Calculated properties

DFT (r2SCAN) gives CdIn₄P₄Se (R3m) an atomic volume of 26.3 Å³/atom.